DFT results

Crystal & Symmetry & Case & Theory & Result \\
\hline
NiPd3Si8 & Pm-3m & - & HSE06 & DOS near E$_{F}$ (about ±0.4 eV) 0.254 states/eV per atom \\
Ga$_{2}$AlN$_{3}$ & P3m1, no. 156 & [0001] axis strained uniaxially by +3% & PET-MAD-S 1.6 (machine-learned potential) & strain energy E$_{s}$ 11.87 meV per atom; longitudinal stress in uniaxial tension (+) or compression (−) 11.46 GPa \\